DFT results

Pb2SnGeCl8 [P2/m, monoclinic]; DFT-PBEsol; effective mass of electrons 0.47 m0
BeCd2SSe2 [Imm2, orthorhombic]; DFT-PBE; effective mass of electrons 0.13 m0
Ga2AlPAs2 [Imm2, orthorhombic]; DFT (LDA); effective mass of electrons 0.08 m0
CsRbTeSe4 [Cm, monoclinic]; PBE+D3(BJ)+SOC; effective mass of electrons 0.42 m0
Cs2H4AsPO8 [Pm]; DFT-PBEsol; effective mass of electrons 0.64 m0
Ga4Al2As5P [P1, triclinic]; PBEsol+D3; effective mass of electrons 0.16 m0
brucite MgH2O2 [P-3m1], sheet, 2 layers; r2SCAN+D3(BJ); effective mass of electrons 0.82 m0
indium gallium selenide InGaSe2 [P-3m1, trigonal]; r2SCAN+D3(BJ); effective mass of electrons 0.12 m0
indium aluminum oxide InAlO3 [R32, rhombohedral]; DFT-PBEsol; effective mass of electrons 0.25 m0
Ti2N2O [Cmc2_1, orthorhombic]; DFT (LDA); effective mass of electrons 0.90 m0
SnGeS2Se2 [Pm, monoclinic]; SCAN; effective mass of electrons 0.45 m0
Zn2SnGeO6 [C2/m, monoclinic]; DFT (LDA); effective mass of electrons 0.22 m0
Ge2SnSi3N8 [Pm]; GLLB-SC; effective mass of electrons 0.38 m0
Ga2AlP2As [P3m1, trigonal]; PBEsol+D3; effective mass of electrons 0.10 m0
Sn2S3Se [Cm], sheet, 3 layers; r2SCAN+D3(BJ) (remark: doubtful); effective mass of electrons 0.38 m0
barium tin titanium oxide Ba2SnTiO6 [Fm-3m, cubic]; mBJ; effective mass of electrons 0.46 m0